Computed values

Within r²SCAN, In5GaP5Bi (space group Pmm2, orthorhombic) is found to have a ΔEf of -0.28 eV per atom.
WTaRh6 (space group P-6m2) was studied in MACE-MPA-0 (machine-learned potential), where its ΔEf equals -0.42 eV per atom.
Within SevenNet-0 (machine-learned potential), IrMn7 (space group I4/mmm, tetragonal) is found to have a ΔEf of -0.05 eV per atom.
Lu2WMo (space group P4mm) was studied in r²SCAN, where its ΔEf equals 0.15 eV per atom.